First-principles data

crystal, space group, system, theory, remark, result
diamond cubic silicon, Fd-3m, "Nb interstitial defect, charge +2, spin 3/2, about Td symmetry, nucleus: Si with 4 Si at 2.34 to 2.44 Å and 1 Nb at 2.49 Å, 2.49 Å from the atom with the most spin, mean of 4 alike", HSE06, sensitive to the k-mesh; the isotropic part lacks core polarization, ²⁹Si principal hyperfine coupling constant (smallest in magnitude) 14.0 MHz; ²⁹Si A-tensor principal component of second-largest magnitude 14.0 MHz; ²⁹Si principal hyperfine coupling constant of largest magnitude 14.6 MHz
gas-phase dissociative ionization e⁻ + SiEt(OMe) → SiEt + OCH3⁺ (rearranged) + 2 e⁻, -, -, PBE0-D3(BJ)//ωB97X-D3(BJ), not checked against measurements, thermodynamic threshold (T = 0 K) 11.81 eV